DFT results

Crystal	Space group	Case	Theory	Remark	Result
ordered Hf$_{0.5}$Zr$_{0.5}$O$_2$	P2$_1$, no. 4	fluorine interstitial, ordered alloy	DD-RSH-CAM	the guest may have taken a host atom's site	nearest-neighbor F-Zr distance (charge state +3) 2.20 angstrom; nearest-neighbor F-Zr distance (charge state +2) 2.20 angstrom; nearest-neighbor F-Zr distance (charge state +1) 2.17 angstrom
ZrO2	Pca21	interstitial F	DD-RSH-CAM	this charge state isn't settled	nearest-neighbor F-Zr distance (charge state +3) 2.13 angstrom